DFT results

Crystal  Case  Functional  Remark  net spin magnetic moment in charge state +1 [μB]  Shortest bond length of the N atom, to C, charge state +1 [Å]  net atomic charge on the N atom from IAO population analysis, charge state +1 [e]  Largest local magnetic moment by Hirshfeld analysis, on N, charge state +1 [μB]
Si dangling bond (backed by three C) with N in place of the Si near the interface of SiO2 on the polar faces of 4H-SiC (model 3)  0.7 Å inside 4H-SiC from interface 1, SiO2/4H-SiC on the (0001) Si face  HSE  one site in one model  1  1.519  0.00  0.44